First-principles data

Q: What does LDA give for Cr$_{3}$Co$_{3}$Ir$_{2}$ (P$\bar{6}$m2) (+1.6% biaxial strain in the (0001) plane)?
A: The electronic DOS in a window of about ±0.2 eV centered on the Fermi energy is 1.050 states/eV per atom, the ΔE vs. the undeformed cell is 11.13 meV atom⁻¹ and the mean in-plane stress σ$_{∥}$ (positive = tensile) is 9.571 GPa.

Task: estimate the PBE+D3(BJ) result for SnSTe (R3m).
Answer: electronic DOS in a window of about ±0.2 eV centered on the Fermi energy 0.619 states/eV per atom and average v$_{F}$ 6.343 10⁵ m/s